r2SCAN+rVV10 run on hydroxylated (101) face of α-cristobalite SiO2 with 4.9 OH nm⁻² present as single silanols, band of the symmetric In-O stretch of OH bonded to In (mixed with the bend of OH bonded to In and Si; one mode per cell) at the reacting site before the step In-O-H* + HfCl4 → In-O-HfCl3* + HCl (earlier: InMe3 binds at O-H and loses Me as CH4, then H2O replaces the grafted group's Me with OH, releasing CH4 (twice)), 1.6 nm² per periodic cell (remark: less sure, as it couples to atoms that were held) finished: band composition (share of the assigned motion) = 56 %
TASK on r2SCAN geometries run on heavily tin-doped GaSb (F-43m, 1.1×10²¹ dopant atoms/cm³ on 6.25% of the gallium sites), neutral dopants in a periodic supercell, lattice constants fixed at the undoped r2SCAN+rVV10 values, without SOC (remark: the same calculation in HSE06 missed its lab check) finished: Moss–Burstein shift from rigid-band filling of the pure host to the same electron concentration = 0.775 eV, rigid-band electron optical effective mass of the undoped host at equal carrier density = 0.204 m0, unscreened free-carrier plasma energy from rigid filling of the undoped host's conduction bands to the same electron concentration = 2.73 eV
GGA-PBEsol run on monoclinic HfO2 (P21/c) alloyed with Al and P at 9.38% and 9.38% of the metal sites, respectively, 0 GPa, Hf26Al3P3O64 quasirandom supercell, single configuration (remark: not checked against measurements) finished: direction-averaged optical permittivity = 4.61
HSE run on wurtzite aluminum nitride, pair made of a carbon-for-nitrogen substitution and a boron-for-aluminum substitution (C(N)–B(Al)), charge 0, spin 1/2, about C1 symmetry, nucleus: C with 1 B at 1.65 Å and 3 Al at 2.00 to 2.10 Å, part of the defect and with the most spin finished: ¹³C hyperfine A-tensor eigenvalue closest to zero = -21.5 MHz, middle principal component of the carbon-13 HFC tensor (ordered by magnitude) = -22.5 MHz, ¹³C hyperfine tensor eigenvalue with the largest absolute value = 145 MHz, core-polarization correction to the ¹³C Fermi-contact hyperfine coupling = -62.3 MHz
harmonic transition-state theory on RPBE//rev-vdW-DF2 run on the reaction Hf(NH)F* → Hf(NH)* + F* on Hf/N-terminated HfN(100) finished: log₁₀ of the forward rate constant k_f (s⁻¹) at 200 °C = -2.1, log₁₀ of the forward rate constant k_f (s⁻¹) at 300 °C = 0.5, log₁₀ of the forward rate constant k_f (s⁻¹) at 400 °C = 2.4, 300 °C reverse rate constant per site at unit coverages, log10(k/s⁻¹) = 5.5
r2SCAN on HSE06 geometries run on HfSiO4 (space group I41/amd), La on Hf's site next to a vacancy of O, charge -2, spin 1/2, about Cs symmetry, nucleus: Hf with 7 O at 2.10 to 2.28 Å, with the most spin finished: integrated spin magnetization in the atom's Voronoi volume = 0.386 electrons
LAK on r2SCAN geometries run on amorphous ternary oxide containing gallium and zinc in a mole ratio of 1 to 1, O atom (bonded to 1 Ga and 3 Zn; 2.84 Å from the defect) at interstitial H (charge -1; as a hydroxyl; nearest metals Zn at 2.4 Å, Zn at 2.5 Å, Ga at 2.6 Å, Ga at 2.7 Å and Zn at 2.7 Å) (remark: such values missed their lab check; a learned potential made the glass; metals trap two of the electrons; includes a lasting rearrangement of the glass) finished: NQCC C_Q for ¹⁷O = -2.31 MHz
BEEF-vdW on rescaled rev-vdW-DF2 geometries run on interstitial C atom beneath the ScSi(010) surface with Sc termination, c < a < b axes, C loading 1.7 atoms/nm², preferred subsurface site, 2.15–4.3 Å deep (remark: the same calculation in rev-vdW-DF2 missed its lab check on pure metals; run without spin, though it may be magnetic) finished: C absorption energy relative to CH4(g) − 2 H2(g) (negative if exothermic) = 2.14 eV, energy relative to adsorbed C = -0.48 eV
HSE06 on r2SCAN geometries run on amorphous ternary oxide containing indium and zinc in a mole ratio of 1 to 1, In atom (neighbours O at 2.09, 2.15, 2.18, 2.23 and 2.55 Å; H at 1.82 Å; nearest metal Zn at 2.80 Å; 1.82 Å from the defect) at an O vacancy with one H 3.4 Å away (charge -1; as H on metal; the missing O was bonded to 3 In and 1 Zn; the metals nearest to the vacant site are Zn at 1.6 Å, In at 1.9 Å, In at 1.9 Å, In at 2.8 Å and In at 3.4 Å) (remark: such values missed their lab check, which had only other elements; a learned potential made the glass; it may ionize in a larger cell; metals trap two of the electrons, and in HSE06 such forms are almost never as stable as charge +1) finished: indium-115 quadrupolar coupling C_Q = -232 MHz, quadrupolar asymmetry parameter η_Q = 0.63
DD-RSH-CAM run on cristobalite-like germanium diselenide (space group I-42d), iridium-for-germanium substitution (Ir(Ge)) finished: zero-phonon energy for electron capture at a centre of charge 0 = 1.53 eV, d_FC (electron capture, initial charge state 0) = 0.33 eV, average phonon energy for electron capture in charge state 0 = 20 meV, lower bound on the HR factor for electron capture at charge 0 = 16.2, classical NMP barrier (e⁻ capture, initial charge state 0) = 1.10 eV, emission maximum assuming radiative electron capture by a center of charge 0 = 1.20 eV
r2SCAN+rVV10 run on Ge(111) slab with a single H atom adsorbed on every top-layer atom, band of the rock of CH3 bonded to Si (mixed with the antisymmetric Si-C stretch of CH3 bonded to Si; the 2nd highest in wavenumber of 3 such; 2 modes per cell) at the reacting site after the step Ge-H* + SiMe3(NMe2) → Ge-SiMe3* + HNMe2, 1.2 nm² per periodic cell (remark: the product may have lower forms) finished: band composition (share of the assigned motion) = 49 %
r²SCAN run on amorphous ternary oxide containing indium and zinc in a mole ratio of 2 to 1, O atom (bonded to 2 In and 2 Zn; 3.31 Å from the defect) at interstitial H (charge -1; as a hydroxyl; nearest metals Zn at 2.4 Å, In at 2.5 Å, Zn at 2.6 Å, In at 2.8 Å and In at 3.1 Å) (remark: not checked against measurements; a learned potential made the glass; metals trap two of the electrons, and in HSE06 such forms are almost never as stable as charge +1; includes a lasting rearrangement of the glass; without the cell's charged background, about 0.2 eV higher per unit of positive charge; with the core hole its sign may differ) finished: ΔE_B(O 1s, initial state) with respect to the pristine-film O average = 0.42 eV, initial-state oxygen 1s core-electron binding energy minus that of the same atom without the defect = -0.04 eV
r2SCAN+rVV10//rev-vdW-DF2 run on surface reaction AlH(CH3)2_ads → AlH(CH3)_ads + CH3_ads on Ni2Al3(10-11), Al termination (remark: this method puts whole depositions too far uphill) finished: reaction energy for separately adsorbed reactants and products = -0.53 eV
optB88-vdW//rev-vdW-DF2 run on SiF4* → SiF3* + F* on the Si-terminated MnP-type RhSi(011) surface (b < a < c setting) with 15.2 Si nm⁻² preadsorbed, slab cell with a surface area of 1.58 nm² (remark: the same calculation in rev-vdW-DF2 missed its lab check on clean surfaces' barriers; it binds differently on the clean surface) finished: change in apparent activation energy relative to the clean surface, both measured from the gas phase = 0.11 eV
HSE06 ΔSCF on r2SCAN+rVV10 geometries run on bare β-Si3N4(0001), I atom (bonded to Si of the surface) of reacted SiH2I2 (split into H2ISi (on N and Si) and I (on Si)), coverage 0.67 per nm² (remark: its lab check passed, but had no case like this; the surface is metastable, as it has a lower form; other products may be lower) finished: I 3d5/2 core-level binding energy (CLBE, from the surface's pre-adsorption vacuum level, aligned to one measured peak) = 625.43 eV
GGA-PBEsol run on hydroxylated MgO(111), with 13.1 bridging OH per nm², band of the O-H stretch of hydrogen-bonded OH bonded to three Mg (3 modes per cell) at the reacting site after the step O-H* + HfCl4 → O-HfCl3* + HCl, 0.9 nm² cell (remark: not checked against measurements; the product may have lower forms) finished: infrared intensity per cell for polarization perpendicular to the surface = 300 km/mol
RPBE run on Cu_Si substitutional defect at the coincidence-site-lattice interface of Si-terminated CoSi2(111) and Ru(0001), areal solute density 1/0.86 nm⁻², commensurate 7:13 surface cells, θ = 5.2°, ε(Ru) = 2%, 2% (remark: the same calculation in r2SCAN missed its lab check; an idealized interface, with no sites tried inside the Ru; the conductor would break within itself first) finished: change in ideal work of separation per segregant atom, Rice-Wang thermodynamic model, segregant on the Ru fracture surface (negative if embrittling) = 1.12 eV
transition-state theory with Eckart tunneling on ωB97M-V//ωB97X-D3(BJ) run on gas-phase abstraction Co(tmeda)Cl2 + O → Co(CH3N(CH2)CH2CH2N(CH3)CH3)Cl2 + OH, tmeda: tetramethylethylenediamine (remark: not checked against measurements; a far lower saddle may exist; overstated, as the saddle lies below the reactants; the pair may be trapped as a complex) finished: lg(k/cm³ molecule⁻¹ s⁻¹) for reaction on the quartet spin surface at 100 °C and p → ∞ = -9.3, lg(k/cm³ molecule⁻¹ s⁻¹) for reaction on the quartet spin surface at 200 °C and p → ∞ = -9.4, lg(k/cm³ molecule⁻¹ s⁻¹) for reaction on the quartet spin surface at 300 °C and p → ∞ = -9.8, lg(k/cm³ molecule⁻¹ s⁻¹) for reaction on the quartet spin surface at 400 °C and p → ∞ = -10.2
LC-ωPBE-D3(BJ)/SMD//B3LYP-D4 run on aqueous cleavage of the Ti-O bond of Ti(OSiH3)2(OH)-OSiH3 (a cluster model of a silicate of Ti) by water, pure-water hydrolysis, 3 explicit water molecules added (remark: this method missed its lab check; the change with temperature is unreliable; the metal has fewer neighbors than in many solids, so may react far more easily than its film; the metal may hold too few waters; ωB97M-V's barriers on metals are below measured ones; forms with a further bridge, which can be much lower, were left out) finished: log10 of the per-bond transition state theory rate in s⁻¹ at 80 °C in pure H2O = 3.5, log10 of the per-bond transition state theory rate in s⁻¹ at 160 °C in pure H2O = 3.4
r²SCAN run on an extra Cr atom in hydrogenated amorphous silicon carbonitride (SiCN:H) with 39% H, charge 0, mean over cells' lowest sites (remark: the glass is a bond-switching model) finished: Bader effective charge of Cr, positive for electron loss = 1.03 e, total spin moment M_tot = 4 Bohr magnetons
r²SCAN run on amorphous 3:2:1 indium-gallium-zinc oxide, Ga atom (bonded to 4 O; 2.52 Å from the defect) at interstitial H (charge -1; as a hydroxyl; nearest metals Ga at 2.5 Å, In at 2.6 Å, Zn at 2.6 Å, Zn at 3.0 Å and In at 3.1 Å) (remark: such values missed their lab check; a learned potential made the glass; it may ionize in a larger cell; metals trap two of the electrons, and in HSE06 such forms are almost never as stable as charge +1; includes a lasting rearrangement of the glass; the sign means little, as η is near 1) finished: quadrupole interaction constant C_Q of the ⁷¹Ga nucleus = 26.6 MHz, quadrupolar asymmetry parameter η_Q = 0.99
RPBE on r2SCAN geometries run on an extra Mg atom in amorphous Ni60Nb40, relaxed from the largest voids, mean over sites (remark: not checked against measurements; a learned potential made the glass) finished: dissolution energy relative to bulk Mg = 1.00 eV
harmonic transition-state theory on r2SCAN+rVV10//rev-vdW-DF2 run on Al(N(CH3)2)2(EtCp)(ads) → Al(N(CH3)2)2(ads) + EtCp(ads) on IrAl(110) with mixed Al/Ir termination (remark: the same calculation in rev-vdW-DF2 missed its lab check on barriers; an adsorbate's ring lies on the surface, and has nearly left its metal) finished: log₁₀ of the forward rate constant k_f (s⁻¹) at 200 °C = 5.5, log₁₀ of the forward rate constant k_f (s⁻¹) at 300 °C = 7.0, log₁₀ of the forward rate constant k_f (s⁻¹) at 400 °C = 8.0
r²SCAN run on Rh (rhodium) (space group Fm-3m), unsupported (100) film with a thickness of 1.14 nm, made, slab of 6 atomic layers, ordered Cl adlayer (6.9 atoms/nm²) on the top surface (remark: this method missed its lab check on elements' work functions; magnetic here, unlike the bulk, perhaps spuriously) finished: WF (avg. of top and bottom faces) = 5.03 eV
GGA-PBEsol run on CoFe (equiatomic iron-cobalt) (space group Pm-3m), stretched along [111], otherwise unconstrained (remark: past the first instability in PBEsol) finished: minimum acoustic wave modulus ρv_min² (20% strain in tension) = 10.3 GPa
r2SCAN ΔSCF run on amorphous 3:1:2 indium-gallium-zinc oxide, O atom (neighbours Zn at 1.97 Å (which has 4 O), In at 2.09 Å (6 O), In at 2.22 Å (4 O), In at 2.33 Å (6 O); 3.73 Å from the defect) at an O vacancy holding one H (charge -1; as H on metal; the missing O was bonded to 3 In and 1 Ga; nearest metals In at 2.0 Å, Ga at 2.1 Å, In at 2.2 Å, In at 2.2 Å and Zn at 3.3 Å) (remark: not checked against measurements; a learned potential made the glass; it may ionize in a larger cell; metals trap two of the electrons, and in HSE06 such forms are almost never as stable as charge +1; without the cell's charged background, about 0.2 eV higher per unit of positive charge) finished: XPS chemical shift ΔE_b of the O 1s level relative to its mean in the defect-free film = -0.58 eV
r2SCAN ΔSCF on r2SCAN+rVV10 geometries run on clean (100) facet of the cubic polymorph of TaN (distorted structure), N atom (bonded to 2 C and Si) of intact adsorbed SiH(NMe2)3, 0.65 nm⁻² coverage (remark: its lab check passed, but had no case like this; the thin slab distorts; the surface is metastable, as it has a lower form; the slab is probably too thin, so it may be 0.4 eV off; the hole is probably overscreened in this small cell) finished: N 1s BE (vs. E_F, one-point calibration to experiment) = 399.44 eV, N 1s relative binding energy (substrate line set to zero) = 1.02 eV, N 1s XPS shift due to final-state effects, measured from the substrate's own peak = 2.07 eV
r2SCAN+rVV10 run on Si2H6/Pd(111), clean surface, coverage 0.95 per nm², reacted: split into 2 × SiH (on Pd) and 4 × H (on Pd), 4 Si-H and 1 Si-Si bonds opened finished: ΔE_c,nl on adsorption (nonlocal dispersion term) = -0.57 eV
transition-state theory on PBEsol with r2SCAN+rVV10's prefactor run on single Mn adatom on 1.5% biaxially tensile-strained Au(111) (remark: not checked against measurements; the prefactor is assumed, and may be tenfold off) finished: single-path rate of place exchange between adatom and surface atom at 25 °C = 210 s⁻¹, single-path rate of place exchange between adatom and surface atom at 100 °C = 23000 s⁻¹, single-path rate of place exchange between adatom and surface atom at 250 °C = 4.7e+06 s⁻¹, single-path rate of place exchange between adatom and surface atom at 400 °C = 9e+07 s⁻¹
r²SCAN run on amorphous ternary oxide containing indium and zinc in a mole ratio of 1 to 3, O atom (bonded to 3 In and 1 Zn; 3.28 Å from the defect) at an O vacancy holding two H (charge 0; as two H on metals; the missing O was bonded to 4 Zn; nearest metals Zn at 1.7 Å, Zn at 2.0 Å, Zn at 2.5 Å, Zn at 3.1 Å and Zn at 3.4 Å) (remark: such values missed their lab check; a learned potential made the glass; includes a lasting rearrangement of the glass) finished: NQCC C_Q for ¹⁷O = 2.88 MHz, quadrupolar asymmetry parameter η_Q = 0.65
PBEsol on r2SCAN+rVV10 geometries run on perovskite (BaZrO3)_8 containing 1 Zr-site Sc and 1 O-site F, most stable of the arrangements considered, mechanically free, symmetry Pm, pseudocubic a, b, c from shortest to longest (remark: not checked against measurements; its symmetry isn't settled) finished: average BEC of Ba along a = 2.71 e, mean Ba BEC along b = 2.73 e, average Born effective charge of Ba along the c axis = 2.79 e, average BEC of Zr along a = 6.04 e, mean Zr BEC along b = 6.04 e, average Born effective charge of Zr along the c axis = 5.85 e
optB88-vdW//rev-vdW-DF2 run on HCN(ads) → CH(ads) + N(ads) on NbSi2(10-12) (Si termination, Si precoverage 3.9 nm⁻²), slab cell with a surface area of 1.53 nm² (remark: the same calculation in rev-vdW-DF2 missed its lab check on clean surfaces' barriers; the surface itself rearranges; an adsorbed state may be short-lived; the search may have missed a lower arrangement of the layer) finished: transition-state energy relative to the separately adsorbed products = 2.13 eV